Computed values

Task: estimate the r2SCAN result for CoB (space group Pnma, orthorhombic).
Answer: negative of the reaction energy (−ΔE_r) with solid S 0.71 eV per S atom and first-step mass gain due to S uptake 107.3 %

Q: What does r2SCAN give for FePt2Cu (space group P4/mmm, tetragonal) (remark: the crystal is unstable)?
A: The negative of the reaction energy (−ΔE_r) with solid S is 0.80 eV per S atom.

Q: What does r2SCAN give for HfFe4Al8 (space group I4/mmm, tetragonal)?
A: The negative of the reaction energy (−ΔE_r) with solid S is 1.92 eV per S atom and the first-step mass gain due to S uptake is 10.4 %.

Q: What does r2SCAN give for NbRe2Rh5 (space group Pmmn, orthorhombic) (remark: the crystal is unstable)?
A: The negative of the reaction energy (−ΔE_r) with solid S is 1.16 eV per S atom.

Q: What does r2SCAN give for CoSbTe (space group Pmn21, orthorhombic)?
A: The negative of the reaction energy (−ΔE_r) with solid S is 0.72 eV per S atom and the first-step mass gain due to S uptake is 12.3 %.

Task: estimate the r2SCAN result for chalcopyrite CuFeSe2 (remark: the crystal is unstable).
Answer: negative of the reaction energy (−ΔE_r) with solid S 0.36 eV per S atom

Q: What does r2SCAN give for Fe2Pt5Al (space group P4/mmm, tetragonal) (remark: the crystal is unstable)?
A: The negative of the reaction energy (−ΔE_r) with solid S is 1.19 eV per S atom.